Calculated properties

CsTl2InBr4 in P2/m | optB88-vdW | computed direct gap Eg,dir 2.216 eV
Sn6SiO8 in F-43m | HSE06 | computed direct gap Eg,dir 2.566 eV
Ba2ScAsO6 in Fm-3m | HSE06 | computed direct gap Eg,dir 4.686 eV
zinc-blende GaSb in F-43m, +1.5% shear strain between [110] and [001] | r2SCAN | computed direct gap Eg,dir 0.333 eV; vs lab value: unstrained GaSb (cubic, F-43m): band gap 0.72 eV (300 K)
CdHg2Zn2Te5 in R3m, on the lattice of MgHg2Zn2Te5 | PBEsol (remark: doubtful: the gap is so narrow that the bands may be crossed or inverted) | computed direct gap Eg,dir 0.066 eV
Zn3Se2Te in Imm2, -1.5% biaxial strain in the (001) plane | r2SCAN | computed direct gap Eg,dir 1.561 eV
CsRbCa2As2 in P4mm | TASK | computed direct gap Eg,dir 3.203 eV
Pb2Zn2S3Te in Pm, on the lattice of Pb2Cd2S3Te | HISS | computed direct gap Eg,dir 2.390 eV